DFT results

Formula & Symmetry & System & Method & Result \\
\hline
Zr2V3Cr & R-3m & - & r²SCAN & softest optical mode frequency at q = 0 (negative if unstable) 164.2 cm^-1 \\
Cu₄Bi & No. 87 & - & SOGGA & softest optical mode frequency at q = 0 (negative if unstable) 93.02 cm^-1 \\
TiP₂O₆F₂ & No. 164 & (0001) plane strained biaxially by -0.75% & SevenNet-l3i5+D3(BJ) (machine-learned potential) & softest optical mode frequency at q = 0 (negative if unstable) -68.66 cm^-1 \\
YCd₂NbO₆ & No. 146 & - & SevenNet-l3i5+D3(BJ) (machine-learned potential) & softest optical mode frequency at q = 0 (negative if unstable) 76.74 cm^-1 \\
Hf₂SnPtS₈ & No. 156 & - & r2SCAN+rVV10 & softest optical mode frequency at q = 0 (negative if unstable) 17.09 cm^-1 \\
Ir₂Cu₂Rh & No. 12 & - & r²SCAN & softest optical mode frequency at q = 0 (negative if unstable) 57.47 cm^-1 \\
ordered Cd₀.₂₅Hg₀.₂₅Zn₀.₅S & No. 121 & - & r²SCAN & softest optical mode frequency at q = 0 (negative if unstable) 48.83 cm^-1; relative permittivity ε_r (electronic contribution, averaged over directions) 6.177; polarization-averaged long-wavelength refractive index 2.485 \\
Pd₂Ag₂Al & No. 139 & - & r²SCAN & softest optical mode frequency at q = 0 (negative if unstable) 80.43 cm^-1 \\
MgYScPt2 & I-4m2 & +1.5% biaxial strain in the (001) plane & r²SCAN & softest optical mode frequency at q = 0 (negative if unstable) 53.87 cm^-1 \\
InGa₅Te₃Se₃ & No. 8 & ε_[010] = +2%, uniaxial & PET-OMAD-S+D3(BJ) (machine-learned potential) & softest optical mode frequency at q = 0 (negative if unstable) 40.49 cm^-1 \\
AgTeF₆ & No. 225 & - & PET-MAD-S 1.6 (machine-learned potential) & softest optical mode frequency at q = 0 (negative if unstable) 35.45 cm^-1 \\
WC-type RuB & - & (112̄0) plane strained biaxially by +2.4% & PET-OMAD-S (machine-learned potential) & softest optical mode frequency at q = 0 (negative if unstable) 487.4 cm^-1 \\